Simulation summary

formula  space group  case  method  C_Q(¹⁴N) [MHz]  spin-up minus spin-down electron count in the atom's Voronoi cell [electrons]
wurtzite GaN  P63mc  Ca on Ga's site next to Cd on Ga's site, charge -1, spin 1/2, about Cs symmetry, nucleus: N with 3 Ga at 1.90 to 1.91 Å and 1 Cd at 2.16 Å, 3.34 Å from the atom with the most spin, mean of 2 alike  r2SCAN on HSE06 geometries  -0.67  0.050
monoclinic zirconium dioxide  -  N incorporated on the O sublattice complexed with La incorporated on the Zr sublattice, charge +3, spin 1/2, on the O site with 3 Zr at a mean 2.09 Å, about C1 symmetry, nucleus: N with 2 O at 1.34 to 1.36 Å, 2 Zr at 2.54 to 2.58 Å and 1 La at 3.00 Å, part of the defect and with the most spin  r2SCAN on HSE06 geometries  4.88  0.642
cubic boron nitride (BN)  F-43m  H at an interstitial site complexed with the B vacancy, charge -1, spin 1/2, about Cs symmetry, nucleus: N with 4 B at 1.56 to 1.58 Å, 2.43 Å from the atom with the most spin  r2SCAN on HSE06 geometries  0.12  0.041
4H-silicon carbide  P63mc  N incorporated on the C sublattice complexed with Mg incorporated on the Si sublattice, 4H polytype, charge +1, spin 1, on the hexagonal site of C and the quasi-cubic site of Si, about Cs symmetry, nucleus: N with 3 Si at 1.83 Å and 1 Mg at 2.04 Å, part of the defect, 3.48 Å from the atom with the most spin  r2SCAN on HSE06 geometries  -2.22  0.007
aluminum nitride (AlN)  -  Pd incorporated on the Al sublattice, charge 0, spin 3/2, about C3v symmetry, nucleus: N with 4 Al at 1.88 to 1.90 Å, 4.8 Å from the atom with the most spin, mean of 6 alike  r2SCAN on HSE06 geometries  -0.12  0.017
β-Si3N4  P63/m  Al on Si's site next to Hf on Si's site, charge 0, spin 1/2, about Cs symmetry, nucleus: N with 3 Si at 1.75 to 1.77 Å, 2.83 Å from the atom with the most spin, mean of 2 alike  r2SCAN on HSE06 geometries  -1.18  0.109
alpha-aluminum oxide  -  N incorporated on the O sublattice complexed with Mg incorporated on the Al sublattice, charge +3, spin 1/2, about C1 symmetry, nucleus: N with 2 O at 1.34 to 1.35 Å and 1 Mg at 2.11 Å, part of the defect and with the most spin  r2SCAN on HSE06 geometries  4.86  0.638